First-principles data

| crystal | system | functional | length of the shortest hafnium–nitrogen bond [Å] | longest Hf–N bond length [Å] | minimum Hf–O bond distance to the substrate [Å] | longest Hf–O bond length to the surface [Å] | vertical position with respect to the top non-H surface atom prior to adsorption [Å] |
|---|---|---|---|---|---|---|---|
| bare monoclinic HfO2(-111) | Hf atom (bonded to 4 N, and to 2 O of the surface) of intact adsorbed Hf(NMe2)4, coverage 0.76 per nm² | r²SCAN+rVV10 | 2.05 | 2.28 | 2.17 | 2.36 | 1.6 |